Simulation summary

Calculations on a neutral vacant nitrogen site in HfNbCN [No. 160] (28-atom cell) with r²SCAN yield a density of states within about 0.4 eV of the Fermi level of 0.339 states/eV per atom. With GGA-PBEsol, we obtain for ZrNbCN [No. 123] (under +3.6% of biaxial strain in the (001) plane (on the ordered crystal's own axes)) a density of states within about 0.4 eV of the Fermi level of 0.378 states/eV per atom. With GGA-PBE, we obtain for platinum substituting for gold in AuLi₃ [No. 225] (1 in 8) a density of states within about 0.4 eV of the Fermi level of 0.320 states/eV per atom. Calculations on zinc substituting for lithium in LiNiO₂ [No. 141] (1 in 8) with r²SCAN yield a density of states within about 0.4 eV of the Fermi level of 0.296 states/eV per atom. With r²SCAN, we obtain for Pd₃Pt₂NiSiGe₂ [No. 6] a density of states within about 0.4 eV of the Fermi level of 0.243 states/eV per atom and an energy of mixing from Pd3Pt2NiGe3 and Pd3Pt2NiSi3 in the Pm structure of 2.222 meV/atom. With GGA-PBE, we obtain for a neutral vacant germanium site (next to 1 Ge and 3 Sn) in Sn₂SiGe₃ [No. 156] (24-atom cell) (remark: doubtful) a density of states within about 0.4 eV of the Fermi level of 0.272 states/eV per atom. Calculations on zirconium substituting for tantalum in HfTa₂NbC₄ [No. 65] (12.5% Zr) with BLYP yield a density of states within about 0.4 eV of the Fermi level of 0.312 states/eV per atom. With GGA-PBE, we obtain for a neutral Nb vacancy (site 1 of 2) in Nb2W2SSe7 [P3m1] (48-atom cell) a density of states within about 0.4 eV of the Fermi level of 0.321 states/eV per atom. With GGA-PBEsol, we obtain for a neutral vacant silicon site in SnSiGe₂ [No. 160] (28-atom cell) a density of states within about 0.4 eV of the Fermi level of 0.216 states/eV per atom. Calculations on Al₃In [No. 139] with LDA yield a density of states within about 0.4 eV of the Fermi level of 0.409 states/eV per atom and an energy of mixing from In and Al in the I4/mmm structure of 132.6 meV/atom. Calculations on TiNb₇N₈ [No. 25] with r²SCAN yield a density of states within about 0.4 eV of the Fermi level of 0.264 states/eV per atom. Calculations on neutral antisite platinum on the selenium sublattice (site 2 of 2) in Pt₃S₂Se₄ [No. 164] (36-atom cell) with PBE+D3(BJ) yield a density of states within about 0.4 eV of the Fermi level of 0.208 states/eV per atom.